Calculated properties

crystal & space group & system & theory & remark & result \\
\hline
α-cristobalite SiO2(101) with 4.9 single silanols per nm² & - & etch step (*O)SiF3 + NH3(g) → *OH + SiF3(NH2)(g) (NH3 breaking the last Si-O back bond; once the site has reacted with 2 HF), 1.63 nm² cell & r2SCAN+rVV10 & - & final-state length of the newly formed O–H bond 0.96 Å \\
intermetallic Pd₃Bi & Pmma, #51 & r²SCAN geometry, cell setting with c < b < a & r2SCAN+SOC & - & resistivity–mean free path product for transport along a, constant-λ approximation 22.2 ×10⁻¹⁶ Ω m²; product of bulk resistivity and electron mean free path for current along b, with constant mean free path 29.2 ×10⁻¹⁶ Ω m²; product of bulk resistivity and electron mean free path for current along c, with constant mean free path 14.7 ×10⁻¹⁶ Ω m²; ρλ (constant λ, from direction-averaged σ) 20.3 ×10⁻¹⁶ Ω m² \\
Si₂N₂O & Cmc2₁, #36 & iron replacing silicon (Fe_Si), charge 0, spin 2, about C1 symmetry, nucleus: Si with 1 O at 1.61 Å and 3 N at 1.72 to 1.73 Å, 3.01 Å from the atom with the most spin & HSE & - & N↑ − N↓ in the atom's Voronoi cell 0.013 electrons; s-orbital spin population in the atom's PAW sphere 0.003 electrons; PAW-sphere p spin population of the atom 0.007 electrons; atomic d spin population ρd (PAW sphere) 0.002 electrons \\
4H-SiC & P63mc & interstitial Si, 4H polytype, charge 0, on the Si site with 4 C at 1.89 to 1.90 Å & r²SCAN & - & C Bader charge (mean of 2 atoms, 3.5 Å from defect centre) -2.69 e; atoms-in-molecules (AIM) charge of one carbon atom 3.7 Å from the defect's center -2.71 e \\
indium gallium zinc oxide InGaZnO₄ & P2/m, #10 & vacancy on the zinc sublattice (V_Zn), Ga and Zn ordered in rows, charge +1, spin 1/2, about C1 symmetry, nucleus: In with 6 O at 2.15 to 2.25 Å, 3.97 Å from the atom with the most spin & HSE & the state is in doubt; the isotropic part lacks core polarization & smallest-magnitude principal component of the indium-115 hyperfine interaction -3.95 MHz; principal ¹¹⁵In hyperfine coupling constant of intermediate magnitude -4.68 MHz; ¹¹⁵In hyperfine A-tensor eigenvalue with the largest absolute value -4.85 MHz \\
the reaction Al(N(CH3)2)3F* → Al(N(CH3)2)2F* + N(CH3)2* on Al-terminated Al3Ti(110) & - & - & rev-vdW-DF2 & this method missed its lab check & reaction barrier measured from the adsorbed reactant 0.45 eV \\
TiO₂(001) (anatase, hydroxylated, terminal OH at 4.7 nm⁻²) & - & C atom (in C2H5Zn; bonded to 2 H, C and Zn) of the adsorbed product of the step O-H* + ZnEt2 → O-ZnEt* + C2H6, coverage 0.78 × 10¹⁴ cm⁻² & r2SCAN ΔSCF on r2SCAN+rVV10 geometries & its lab check passed, but had no case like this; the real surface's full reconstruction is left out; the product may have lower forms & C 1s XPS binding energy referred to the vacuum level of the surface before adsorption and calibrated to a single measured peak 288.89 eV \\
pristine (010) facet of Pnma NiSi (smallest lattice constant b) & - & O atom (bonded to C, and to Si of the surface; O-C 1.30 Å, O-surface Si 1.81 Å) of intact adsorbed W(CO)6, coverage 0.89 × 10¹⁴ cm⁻² & r2SCAN+rVV10 & the thin slab distorts; the surface is metastable, as it has a lower form; a bond of the surface opens & height z (z = 0 at the top heavy atom of the adsorbate-free surface) 1.5 Å \\
amorphous In-Ga oxide (In:Ga = 3:1) & - & O atom (bonded to 2 In and 1 Ga; 2.61 Å from the defect) at interstitial H (charge -1; as H on metal; nearest metals In at 1.8 Å, In at 1.9 Å, Ga at 3.1 Å, In at 3.2 Å and In at 3.4 Å) & r²SCAN & such values missed their lab check; a learned potential made the glass; usually not the lowest form at this charge; includes a lasting rearrangement of the glass & C_Q(¹⁷O) 3.50 MHz; ηQ 0.70 \\
gas-phase dissociative electron attachment e⁻ + SiF3(OMe) → SiF2(OMe) + F⁻ & - & - & PBE0-D3(BJ)//ωB97X-D3(BJ) & not checked against measurements & minimum energy thermochemically required for the reaction at 0 K 3.54 eV \\
Ta_6 cluster on monolayer WSe₂ & - & minimum-energy surface-parallel geometry & r2SCAN+rVV10 & - & minimum Ta-Ta interatomic distance in the cluster 2.38 Å; shortest interatomic distance to Se in the surface 2.57 Å; total Bader charge of the cluster 1.36 e; Hirshfeld-partitioned net spin moment on the supported cluster 2.2 μB; cluster–substrate binding energy excluding the relaxation of the detached cluster (positive = bound) 5.13 eV \\
the reaction Co(iPr-amd)2* + O* → Co(iPr-amd)* + CH3CH(CH3)NC(CH3)(O)NCH(CH3)CH3* on Co(0001) & - & iPr-amd: N,N'-diisopropylacetamidinate & r2SCAN+rVV10//rev-vdW-DF2 & this method puts whole depositions too far uphill & reaction energy at infinite separation of the adsorbed species 0.36 eV \\
(31-40)-oriented 180° domain wall in BN with the wurtzite structure & - & at +2% biaxial strain transverse to the polar axis, IDB* domain wall, kink-to-kink distance 3½ cells, step carried by the kinks already present & HSE06 on r2SCAN+rVV10 geometries & not checked against measurements & wall energy 829.5 mJ/m²; domain-wall motion barrier per unit wall area 470.0 mJ/m² \\
interstitial La in organosilicate glass (SiCOH) where methyl groups number one-third of the Si atoms & - & charge q = +2, EF − E_VBM = Eg/2, mean of the per-cell minimum-energy sites & PBEsol on r2SCAN geometries & not checked against measurements; the glass is a bond-switching model & incorporation energy with respect to bulk La 0.38 eV; solution energy with a gas-phase La atom as reference -4.36 eV \\
amorphous phase of In-Ga-Zn-O with 4:2:3 cation stoichiometry & - & O atom (bonded to 2 In and 2 Zn; 3.84 Å from the defect) at interstitial H (charge -1; as a hydroxyl; nearest metals Zn at 2.3 Å, Ga at 2.5 Å, Zn at 2.6 Å, In at 2.8 Å and Zn at 2.9 Å) & HSE06 on r2SCAN geometries & such values missed their lab check; a learned potential made the glass; it may ionize in a larger cell; metals trap two of the electrons, and in HSE06 such forms are almost never as stable as charge +1; includes a lasting rearrangement of the glass & C_Q(¹⁷O) 2.54 MHz \\
fluorine-terminated m-ZrO₂(-111) with a F surface density of 18.0 nm⁻² & - & reaction Zr* + F* + HI(g) → ZrI* + HF(g) at a top Zr atom (originally bonded to already come out onto the surface, 6.4 Å from its site, and has 6 F), for a reconstructed variant of the surface, lateral cell area 1.33 nm² & rev-vdW-DF2//r2SCAN+rVV10 & not checked against measurements; the surface has many rebuilt forms, and lower ones may exist; the surface is metastable, as it has a lower form & ΔE_rxn for the ligand-uptake step 0.40 eV \\
CO/W(110), clean surface & - & intact molecule, surface coverage 0.88 nm^-2 & rev-vdW-DF2 & - & minimum C-W distance between adsorbate C and surface W 2.00 Å \\
amorphous AlN network & - & reaction Al-N + H2 → Al-H + H-N of one molecule with one Al-N bond, single representative site, r(Al–N) = 1.97 Å, 4 N on the attacked Al, 4 Al on the leaving N, angles to the bond 89°/107°/112° & PBE0-D3(BJ) on r2SCAN+rVV10 geometries & barely checked against measurements; a learned potential made the glass; other bonds change too; probably about 0.2 eV too low, to judge by coupled cluster on molecules; the search is unsure in glasses with a metal; leaves out any barrier to the bond's final parting & transition-state energy relative to the gas-phase molecule and pristine glass 2.27 eV; ETS − E(lowest state of the molecule beside the bond) 1.20 eV \\
boundary in a bicrystal of WC-type MoP twinned on (40-43) & - & - & LAK + Landauer transport & the same calculation in r2SCAN missed its lab check on pure metals' clean boundaries & resistance–area product (RA) 2.16 fΩ m²; mean electron reflectivity 58.3 %; ballistic Landauer conductance per unit area 0.2698 ×10¹⁵ S/m² \\
wurtzite-type AlN with indium substituted on 8.33% of the cation sites & - & (0001) film, -2% biaxial strain, Al₄₄In₄N₄₈ SQS cell, homogeneous polarization switching via the h-BN-like structure & GGA-PBEsol & the same calculation in r2SCAN+rVV10 missed its lab check; real films switch at far lower fields & homogeneous-switching coercive field from the path's steepest slope, forward 46.5 MV/cm; Ec (intrinsic, max. path slope, backward) 46.4 MV/cm \\
single gas-phase pair of neutral Zr and Hg atoms & - & lowest-energy state found, zero impact parameter, as a function of c.m. collision energy & scalar-relativistic Hartree-Fock & not checked against measurements & minimum internuclear distance at a collision energy of 1 eV 2.510 Å; minimum internuclear distance at a collision energy of 3 eV 2.221 Å; minimum internuclear distance at a collision energy of 10 eV 1.875 Å; minimum internuclear distance at a collision energy of 30 eV 1.553 Å; minimum internuclear distance at a collision energy of 100 eV 1.233 Å; minimum internuclear distance at a collision energy of 300 eV 0.978 Å \\
the reaction H2* → 2 H* on Al-terminated θ-CuAl2(001) precovered with 9.6 Cl per nm² & - & 1.46 nm² cell & rev-vdW-DF2 & this method missed its lab check on clean surfaces' barriers; the surface itself rearranges; the layer has a lower arrangement that the search missed; the saddle has no imaginary mode on a rigid slab; may include a further rebuilding of the surface; DFT didn't follow the whole path & reaction barrier measured from the adsorbed reactant 1.05 eV; reverse Ea relative to isolated adsorbed products 1.46 eV \\
solid Cu(hfac)2 & - & crystalline molecular solid, P-1 symmetry, primitive-cell Z = 1 & rev-vdW-DF2 & this method missed its lab check on differences between like compounds; melting and decomposition are ignored; this method overstates metal-organics' vapor pressures, on average over tenfold; a very soft mode may overstate the entropy and pressure; this functional's sublimation energies depend on the pseudopotentials & decadic logarithm of the saturation pressure p_sat in Pa at 0 °C -1.3; decadic logarithm of the saturation pressure p_sat in Pa at 25 °C 0.4; decadic logarithm of the saturation pressure p_sat in Pa at 50 °C 1.8; decadic logarithm of the saturation pressure p_sat in Pa at 100 °C 4.1; T_sub at a vapor pressure of 1 Torr 329 K \\
iPrOH adsorbed on bare β-Mo2N(001) & - & intact molecule, surface coverage 0.69 nm^-2 & rev-vdW-DF2 & the surface is metastable, as it has a lower form & minimum O-Mo distance between adsorbate O and surface Mo 2.27 Å \\
an adlayer of atomic C on Co/Si-terminated CoSi2(110) & - & 1.21 nm² cell & optB88-vdW//rev-vdW-DF2 & not checked against measurements; the surface itself rearranges; may be far too high, as forms that rebuild the surface were set aside & E_f per adsorbate at 7.4 nm⁻² (average, referenced to CH₄(g) and H₂(g)) 2.46 eV; E_f per adsorbate at 8.2 nm⁻² (average, referenced to CH₄(g) and H₂(g)) 2.48 eV \\
charge-compensated Ga-doped tetragonal ZrO₂ (P42/nmc) with Ga on 6.25% of cation sites and vacancies on 1.56% of O sites & - & -2% biaxial strain relative to the polar phase's (001) plane, lowest-energy orientation for this phase, one Zr₃₀Ga₂O₆₃ SQS cell & r²SCAN & not checked against measurements & computed band-gap energy (counting any defect levels) 4.5 eV \\
porous organosilicate glass (SiCOH) with a CH3:Si ratio of 2:3 (Si₂₇C₁₈O₄₅H₅₄ model) & - & one CO molecule & PBE0-D3(BJ) on r2SCAN+rVV10 geometries & not checked against measurements; the glass is a bond-switching model; in some cells what the saddle joins is unconfirmed, or a lower path may be missing, or the top is approximate, as no saddle converged, or the gas only turns or shifts at the saddle & median Ea for permeation (highest transition state on the easiest route through the glass vs. the free gas, n = 5 cells) -0.15 eV; overall diffusion barrier along the optimal minimum-energy path (MEP) through the glass, referenced to the lowest-energy site (5-cell median) 0.09 eV \\
β polymorph of Ga₂O₃ (C2/m) with 9.5×10²⁰ titanium atoms per cm³ in place of 2.5% of its gallium atoms & - & periodic array of neutral dopants, site beside 6 O, at the undoped r2SCAN lattice, site symmetry m & r²SCAN & not checked against measurements & mean Ti nearest-neighbour bond length 2.044 Å; smallest first-neighbour distance around titanium 1.955 Å; longest first-neighbour distance around the titanium atom 2.134 Å; off-centre displacement of titanium 0.02 Å; M_tot per dopant 0.93 μB; mean bond distance between the atom to be replaced and its first neighbours in the perfect host crystal 1.998 Å \\
single gas-phase pair of neutral Cu and Hg atoms & - & ΔE = E_pair − ΣE_atom, lowest electronic state identified & scalar-relativistic r2SCAN & not checked against measurements & pair interaction energy at an interatomic distance of 1.4 Å 31.08 eV; pair interaction energy at an interatomic distance of 1.5 Å 19.53 eV; pair interaction energy at an interatomic distance of 1.6 Å 12.06 eV; pair interaction energy at an interatomic distance of 1.8 Å 4.148 eV; pair interaction energy at an interatomic distance of 2 Å 0.952 eV; pair interaction energy at an interatomic distance of 2.2 Å -0.230 eV \\
monoclinic HfO₂ & - & strontium replacing hafnium neighboring the hydrogen interstitial (Sr_Hf–Hᵢ), overall spin moment 1 μB when the defect charge is -2, 0 μB when it is -3 & r²SCAN & one charge is never the lowest (negative U); the pair isn't bound at some charges; one vibration describes it poorly; such barriers missed their lab check, and real ones can be far lower & classical barrier for electron capture at charge state -2 (configuration-coordinate diagram) 0.02 eV; electron capture barrier from Marcus theory (initial charge state -2) 0.07 eV \\
Σ21 (541)[-111] symmetric tilt grain boundary in bcc Ta & - & - & RPBE & the same calculation in r2SCAN missed its lab check; may depend on the cell's size & excess energy of the grain boundary per unit area 1.109 J/m^2 \\
PtCd & P4/mmm & - & HSE & not checked against measurements & SF, summed over both spins 25.8 Å⁻²; average carrier speed at the Fermi level 14.2 ×10⁵ m/s; N(EF) 0.204 states/(eV atom) \\